Simulation summary

* Lu2TaNbN4O2 (Pm): r2SCAN meta-GGA formation energy -2.11 eV/atom
* C₃H₉ClSn (P2₁/m, #11), at 1 gigapascals: r²SCAN+D3(BJ) volume 10.5 Å³/atom
* Cd₆Hg₂S₇Se (P3m1, #156), lattice fixed to that of Pb₂Cd₆S₇Se: DFT (PBEsol) median energy of the optical transitions 3.749 eV
* Ga₃Cr₇ (C2/m, #12), uniaxial strain ε = +1.5% along [010]: DFT (PBEsol) (remark: doubtful) volume 12.6 Å³/atom
* aluminum phosphide (F4̄3m, #216), lattice fixed to that of AlAs: r2SCAN meta-GGA static dielectric constant 10.2 [observed: unstrained AlP (F-43m): static permittivity 9.8 (300 K)]
* NbZr₃N (Pm3̄m, #221): HSE06 hybrid DFT (remark: doubtful: it includes the strain energy of another functional's geometry) formation energy -0.75 eV/atom
* H₈TiN₂F₆ (P3̄m1, #164): DD-r²SCANH onset of strong absorption (10 per μm) 10.40 eV, reflectance at 589 nm 3.202 %, refractive index at 589 nm 1.436, extinction coefficient at 589 nm 0.000, refractive index at 193 nm 1.502, extinction coefficient at 193 nm 0.000
* SnZrO₄ (Pmmm, #47): DFT (PBEsol) volume 12.5 Å³/atom
* W₅Ta₄ (C2/m, #12): r2SCAN meta-GGA theoretical band gap 0.00 eV
* Ru₂ScKO₆ (P4/mmm, #123): MACE-MPA-0 (machine-learned potential) volume 12.1 Å³/atom
* Cu₅Ru₄Co₃ (P3m1, #156): r2SCAN meta-GGA theoretical band gap 0.00 eV
* CsHoSe₂ (R3̄m, #166): PET-OMat-S (machine-learned potential) shear modulus (Hill average) 21.64 GPa, Young's modulus (Hill average) 53.77 GPa, elastic constant C11 64.80 GPa, elastic constant C12 17.62 GPa, elastic constant C13 20.02 GPa, elastic constant C33 68.67 GPa
* Zn₃Cd₂Se₃Te₂ (R3m, #160), at 2 gigapascals: GW (G₀W₀@r²SCAN) theoretical smallest direct gap 1.051 eV
* PtNiMo₂ (Pmm2, #25), at 4 gigapascals: HSE06 hybrid DFT density of states within about 0.2 eV of the Fermi level 0.506 states/eV per atom, mean Fermi velocity 5.038 10⁵ m/s
* Fe3Co4Pt3 (P3m1): HSE06 hybrid DFT density of states within about 0.2 eV of the Fermi level 0.346 states/eV per atom, spin polarisation near the Fermi level -26.51 %, largest spin moment on one atom 3.176 μB
* Y3Ru2Sn (P4/mmm): HSE12s+SOC theoretical band gap 0.00 eV